First-principles data

BN (F-43m), Be on B's site, charge -1, atom: B with 4 N at 1.52 to 1.58 Å, 2.5 Å from the defect | PBEsol ΔSCF on r2SCAN geometries (remark: such values missed their lab check, which had only other elements) | ΔEB(B 1s) relative to the perfect crystal -0.77 eV